We ran HSE06 ΔSCF on r2SCAN+rVV10 geometries on a surface Al atom (bonded to 3 F and 3 O; 0.8 Å below the surface's top heavy atom; one of 14 alike) of fluorinated α-Al2O3(0001), with 15.3 bridging F per nm² (remark: its lab check passed, but had no case like this; its calibration, in a metal, may not carry over) and found that its core-level Al 2p3/2 binding energy (from the vacuum level, calibrated to one measured line) is 81.76 eV. When a surface Al atom (bonded to 6 Ni and 2 Al, and to N of the adsorbate; 0.3 Å above the adsorbate-free surface's top heavy atom) beside intact adsorbed NMe3 on bare NiAl (110) substrate (adsorption density 1.08 nm⁻²) is calculated with PBEsol ΔSCF on r2SCAN+rVV10 geometries (remark: its lab check passed, but had no case like this; its calibration, in a metal, may not carry over), the core-level Al 2p3/2 binding energy (from the Fermi level, calibrated to one measured line) is 72.76 eV. We ran r2SCAN ΔSCF on r2SCAN+rVV10 geometries on a surface Al atom (bonded to 6 Ru and 4 Al, and to Al of the adsorbate; 0.1 Å below the adsorbate-free surface's top heavy atom) beside intact adsorbed AlCl3 on bare RuAl(110) (coverage 1.00 per nm²) (remark: its lab check passed, but had no case like this; its calibration, in a metal, may not carry over; at best metastable, as a reacted form is lower) and found that its core-level Al 2p3/2 binding energy (from the Fermi level, calibrated to one measured line) is 71.83 eV. When a surface Al atom (bonded to 3 N, and to Cl of the adsorbate; 0.1 Å below the adsorbate-free surface's top heavy atom; one of 2 alike) beside intact adsorbed SiH2Cl2 on bare AlN (10-10) substrate (adsorption density 1.08 nm⁻²) is calculated with HSE06 ΔSCF on r2SCAN+rVV10 geometries (remark: its lab check passed, but had no case like this; its calibration, in a metal, may not carry over; at best metastable, as a reacted form is lower), the core-level Al 2p3/2 binding energy (from the vacuum level of the adsorbate-free surface, calibrated to one measured line) is 78.20 eV. We ran HSE06 ΔSCF on r2SCAN+rVV10 geometries on an Al atom (in C4H10Al; bonded to 2 C, and to O of the surface) of reacted AlEt3 (split into C4H10Al (on O) and C2H5 (on Si)) on dried a-SiO2 with strained, exposed Si atoms and 1.4 free OH groups per nm² (adsorption density 0.69 nm⁻²) (remark: its lab check passed, but had no case like this; one small patch, and a learned potential made the glass; the surface is metastable, as it has a lower form; its calibration, in a metal, may not carry over; other products may be lower) and found that its core-level Al 2p3/2 binding energy (from the vacuum level of the adsorbate-free surface, calibrated to one measured line) is 79.38 eV. When a surface Al atom (bonded to 9 Al, and to Ga of the adsorbate; 0.1 Å above the adsorbate-free surface's top heavy atom; one of 2 alike) beside reacted GaMe3 (split into C2H6Ga (on Al) and CH3 (on Al)) on bare Al(111) (coverage 0.91 per nm²) is calculated with r2SCAN ΔSCF on r2SCAN+rVV10 geometries (remark: its lab check passed, but had no case like this; other products may be lower), the core-level Al 2p3/2 binding energy (from the Fermi level, calibrated to one measured line) is 72.49 eV, the core-level Al 2p3/2 binding-energy shift (relative to the substrate's own line) is -0.16 eV, the initial-state part of the Al 2p3/2 shift (relative to the substrate's own line) is -0.12 eV and the final-state (screening) part of the Al 2p3/2 shift (relative to the substrate's own line) is -0.04 eV.